DFT results

According to r2SCAN, near-interface V_O, a-Al$_2$O$_3$ on bixbyite In$_2$O$_3$(001) (7.3 Å into the bixbyite In2O3 from interface 1, at a site bonded to 4 In) (remark: one site in one model; one charge is only metastable; not converged with the cell's size; the same calculation in HSE06 missed its lab check) has an ε(+2/+1) relative to the valence band maximum of bixbyite In$_2$O$_3$ of 1.89 eV.